{"compound": "OsIr3Al4", "space_group": "P4/mmm, tetragonal", "method": "DFT-r2SCAN", "V/N [Å³ per atom]": 13.4}
{"compound": "zinc-blende CdSe", "space_group": "F-43m, cubic", "method": "r²SCAN+rVV10", "shear modulus [GPa]": 14, "Young's modulus of elasticity [GPa]": 40, "expt.": "CdSe (F-43m): Young's modulus = 53 GPa (film, on GaSb (211)B substrate, nanoindentation); CdSe (P63mc): shear modulus = 15.3 GPa"}